1. ordered W0.5Mo0.5B2 (P-3m1, No. 164), biaxial ε∥ = +1.2%, (0001) plane: PBEsol unit-cell parameter a 3.038 angstrom, lattice parameter c 27.68 angstrom, mass per unit volume 9.699 g/cm³, average nearest-neighbor distance 1.946 angstrom, minimum first-shell coordination distance d_min of B 1.754 angstrom, longest B–neighbour distance in the first coordination sphere 1.873 angstrom
2. CdZn5O6 (P3m1, No. 156): r2SCAN formation enthalpy -1.53 eV atom⁻¹